First-principles data

Within r²SCAN, Ti5NiMg3N9 (C2/m, No. 12) (remark: the magnetic order is undecided) is found to have a net magnetic moment of 0.09 μB/atom.